Calculated properties

- Si0.5Ge0.5(100)-(2×1):Cl with one Cl per dimer atom, surface Ge atom (bonded to 2 Cl, Si and Ge; 2.1 Å below the adsorbate-free surface's top heavy atom) beside intact adsorbed O2, surface coverage 0.82 nm⁻²: HSE06 ΔSCF on r²SCAN+rVV10 geometries (remark: one random arrangement of the alloy; a 3p hole stands in for the 3d one; at best metastable, as a reacted form is lower; a bond of the surface opens; less sure, as electrons probably drifted into a level that the hole pulls down) binding energy Eb of the germanium 3d5/2 level with respect to the vacuum level of the surface without adsorbates (calibrated to one measured line) 36.84 eV, Ge 3d5/2 chemical shift referenced to the substrate's own Ge 3d5/2 line 1.73 eV